Computed values

r2SCAN predicts that orthorhombic RbTiCdAs2 in Pbcm has an average volume per atom of 24.8 A^3/atom. r2SCAN gives orthorhombic MnMo3N2 in Imm2 an average volume per atom of 11.7 A^3/atom. r²SCAN+U gives MnFe3In3GaO12 in Cmcm an average volume per atom of 11.4 A^3/atom. r²SCAN0 predicts that orthorhombic Cs2LiCl3 in Pnma has an average volume per atom of 33.3 A^3/atom. HSE06 gives Ni2PdF6 in P42/mnm an average volume per atom of 12.2 A^3/atom. r2SCAN predicts that orthorhombic Co5Ge in Cmmm has an average volume per atom of 11.3 A^3/atom. r2SCAN gives triclinic In2SiO3 in P1 an average volume per atom of 16.2 A^3/atom. r²SCAN+U predicts that rhombohedral Ni3WO6 in R3 has an average volume per atom of 10.3 A^3/atom. r2SCAN gives TiGaSn in Fddd an average volume per atom of 20.7 A^3/atom. r²SCAN+rVV10 gives orthorhombic SnTeO4 in Cmcm an average volume per atom of 13.2 A^3/atom. r2SCAN gives orthorhombic CuCr3S5 in Pna21 an average volume per atom of 16.9 A^3/atom. r2SCAN gives rhombohedral Ti3WN6 in R-3m an average volume per atom of 12.7 A^3/atom. r2SCAN gives WGa9 in C2/m an average volume per atom of 19.3 A^3/atom. HSE06 gives tetragonal GaAl2V3O12 in I-4 an average volume per atom of 20.9 A^3/atom. HSE06+D3 gives monoclinic VOSe in C2/m an average volume per atom of 15.8 A^3/atom. r²SCAN+rVV10 gives tetragonal CoInIrS4 in P4122 an average volume per atom of 18.8 A^3/atom.